Calculated properties

NbNi2 (space group #194), (10-10) surface plane, 12.3 Å thick
functional: LDA
remark: doubtful: it includes the strain energy of another functional's geometry
E_surf: 2.74 J m-2

YTiGe (space group I4/mmm), (100) surface, 4.0 Å film
functional: HSE06
remark: doubtful: it includes the strain energy of another functional's geometry
E_surf: 1.57 J m-2

TiNb2Ge6 (space group #21), (001) surface plane, 6.8 Å thick
functional: HISS
remark: doubtful: it includes the strain energy of another functional's geometry
E_surf: 2.22 J m-2

silver aluminum selenide (AgAlSe2) (space group #156), (11-20) surface plane, 7.4 Å thick
functional: optB88-vdW
remark: doubtful: it includes the strain energy of another functional's geometry
E_surf: 0.17 J m-2

Zr3B4 (space group #71), (010) surface plane, 8.8 Å thick
functional: SevenNet-0 (machine-learned potential)
E_surf: 2.59 J m-2

AuAg8 (space group I4/mmm), (100) surface, 17.2 Å film
functional: PET-OMAD-S (machine-learned potential)
E_surf: 1.22 J m-2

CdHg2ZnS4 (space group P3m1), (11-20) surface, 10.1 Å film
functional: r2SCAN
E_surf: 0.28 J m-2

NaLiZnO2 (space group #12), (100) surface plane, 15.8 Å thick
functional: r2SCAN
E_surf: 0.55 J m-2

Sr2ZnO3 (space group C2/c), (001) surface, 17.7 Å film
functional: HSE06
E_surf: 0.98 J m-2

CaMnOS (space group Cmc21), (100) surface, 7.5 Å film
functional: r2SCAN
remark: not the ground state; doubtful: the cells may differ in a second way, such as a distortion that only some of them made, so their differences needn't come from the stated change
E_surf: 0.72 J m-2

K2PbSSe (space group #11), (010) surface plane, 10.8 Å thick
functional: r2SCAN
E_surf: 0.25 J m-2

BaSF (space group #12), (100) surface plane, 5.9 Å thick
functional: vdW-DF3-opt1
remark: doubtful: it includes the strain energy of another functional's geometry
E_surf: 0.77 J m-2

Fe5Co6Si (space group #71), (001) surface plane, 5.9 Å thick
functional: PBEsol
E_surf: 2.72 J m-2

barium molybdate (BaMoO4) (space group #11), (001) surface plane, 14.9 Å thick
functional: BLYP
remark: doubtful: it includes the strain energy of another functional's geometry
E_surf: 0.27 J m-2

TiPdNiAl (space group #216), (110) surface plane, 12.8 Å thick
functional: vdW-DF3-opt1
remark: doubtful: it includes the strain energy of another functional's geometry
E_surf: 1.85 J m-2

ScAu2Zn2Ga (space group P-3m1), (11-20) surface, 6.7 Å film
functional: r2SCAN
E_surf: 1.04 J m-2